First-principles data

formula & space group & system & method & result \\
\hline
Ti₂Ni₂GeSi(100) & Pmn2₁ & 3.6 Å film & MACE-MPA-0 (machine-learned potential) & surface energy 1.91 J/m² \\
LiInTe2 & P3m1 & (11-20) surface, 9.2 Å film & PBE+D3(BJ) & electron affinity 4.26 eV \\